Simulation summary

Sn3Si5 in P-43m by MS1 (remark: doubtful) => me* 0.19 m₀
B19 MoRh by BEEF-vdW => D(E) averaged from about 0.2 eV below to about 0.2 eV above EF 0.856 states/eV per atom, average band velocity magnitude at EF 4.795 10⁵ m/s
HfThCl8 in I-4m2 by r2SCAN meta-GGA => lattice constant a 8.234 Å, length of lattice vector c 7.450 Å, ρ_calc 4.564 g cm⁻³, mean nearest-neighbour distance 2.597 Å, shortest Hf nearest-neighbour distance 2.505 Å, longest Hf bond length in the first coordination shell 2.772 Å
CaMgPtGe2 in I-4m2 by optB88-vdW => D(E) averaged from about 0.2 eV below to about 0.2 eV above EF 0.323 states/eV per atom
VW2MoSi8 in Cmmm by PET-OMat-S (machine-learned potential) => average volume per atom 13.5 A^3/atom
TiSiO4 in Cmmm by r2SCAN meta-GGA => bulk modulus 269 GPa
Lu2AsPO8 in I-4m2 by PET-OMAD-S (machine-learned potential) => G_Hill 55.22 GPa, polycrystalline Young's modulus (Hill) 145.6 GPa, highest Gamma-point phonon wavenumber of the calculated cell 999.7 cm-1, enthalpy of mixing ΔH_mix from the I41/amd end members LuPO4 and LuAsO4 5.126 meV atom⁻¹, Poisson's ratio νH in the Hill approximation 0.319, longitudinal acoustic velocity (polycrystalline average) 5.612 km s⁻¹
Ga5AlP2As4 in R3 by r2SCAN meta-GGA => wavenumber of the lowest-lying optical phonon at the Brillouin zone centre (negative if imaginary) 68.65 cm-1
ScAlN2 in I41/amd, (110) biaxial strain, ε = -4.5% by HSE06 hybrid DFT => calculated band-gap energy 1.62 eV
CaLi4P2 in R-3m by MACE-MPA-0 (machine-learned potential) => ΔHf -0.84 eV per atom
Zn3CoN in P4/mmm by r2SCAN meta-GGA => magnetic moment 0.18 μ_B/atom
LuCoIrGe2 in I-4m2, (001) biaxial strain, ε = +1.5% by PET-OMat-S (machine-learned potential) (remark: without LO-TO splitting) => highest phonon wavenumber at q = 0 (without LO–TO splitting) 290 cm-1
LaIr2B2C in I4/mmm by WC => D(E) averaged from about 0.2 eV below to about 0.2 eV above EF 0.392 states/eV per atom
Rb2HfBr4I2 in C2/m, -2.4% strain applied along the [010] axis by HISS => calculated band-gap energy 4.35 eV
RbAlSe2 in R-3m by PET-OMat-S (machine-learned potential) => wavenumber of the lowest-lying optical phonon at the Brillouin zone centre (negative if imaginary) 66.78 cm-1, directionally averaged lattice thermal conductivity κL at 300 K 2.076 W/mK, lattice thermal conductivity κ⊥ (normal to c) at 300 K 2.335 W/mK, κL along the c axis at 300 K 1.560 W/mK, isotropic average of the lattice thermal conductivity tensor at 300 K in the absence of isotopic disorder 2.091 W/mK
Ti2NbWN2 in P4mm by PET-MAD-S 1.6 (machine-learned potential) (remark: without LO-TO splitting) => highest phonon wavenumber at q = 0 (without LO–TO splitting) 545 cm-1